[r2SCAN+rVV10] Ge4Bi3SbS4Te6 (space group Cm): hole conductivity effective mass (directional harmonic mean) = 0.388 m0
[DFT-LDA] SrLi2AsH (space group Cmcm): hole conductivity effective mass (directional harmonic mean) = 0.375 m0
[r2SCAN+rVV10] Sn4Ge4Se7S5 (space group P1): hole conductivity effective mass (directional harmonic mean) = 0.608 m0
[hybrid DFT (HSE06)] GaSc2F9 (space group P-3m1) (remark: doubtful): hole conductivity effective mass (directional harmonic mean) = 3.059 m0
[hybrid DFT (HSE06)] Cs2N3Br (space group P4/mbm) (remark: doubtful): hole conductivity effective mass (directional harmonic mean) = 4.028 m0
[r2SCAN+D3(BJ)] Ag2Au2As3PO8 (space group Pm): hole conductivity effective mass (directional harmonic mean) = 0.311 m0, ΔE_mix vs. Pm AgAuP2O4 and Pm AgAuAs2O4 = 4.176 meV per atom
[TASK] Zn2Ca2PbSrS6 (space group Amm2) (remark: doubtful): hole conductivity effective mass (directional harmonic mean) = 1.452 m0
[DFT (r2SCAN)] Pb4Ag3LiTe4F4 (space group I-42m): hole conductivity effective mass (directional harmonic mean) = 0.415 m0, ΔE_mix vs. P4/nmm AgPbTeF and P4/nmm LiPbTeF = -0.937 meV per atom
[PBEsol+D3(BJ)] Zn2PCl (space group I-42d): hole conductivity effective mass (directional harmonic mean) = 0.791 m0
[DFT (r2SCAN)] RuSeTe (space group P21/c): hole conductivity effective mass (directional harmonic mean) = 0.538 m0
[r2SCAN+rVV10] GeBiSbTe4 (space group C2/m), 2D sheet, 1 layer: hole conductivity effective mass (directional harmonic mean) = 0.457 m0
[rVV10] In3GaSe3S (space group Pm), sheet, 1 layer: hole conductivity effective mass (directional harmonic mean) = 3.400 m0
[SCAN+rVV10] ZnHgMg2Se4 (space group I-42m): hole conductivity effective mass (directional harmonic mean) = 0.337 m0
[hybrid DFT (HSE06)] SnCdAt4 (space group P21/m): hole conductivity effective mass (directional harmonic mean) = 0.671 m0
[r2SCAN+rVV10] NiRe2O8 (nickel perrhenate) (space group P-3m1): hole conductivity effective mass (directional harmonic mean) = 3.390 m0, highest spin magnetic moment among all atomic sites = 1.707 μB
[r2SCAN-L] BaAl4O7 (space group P63/m) (remark: doubtful): hole conductivity effective mass (directional harmonic mean) = 3.858 m0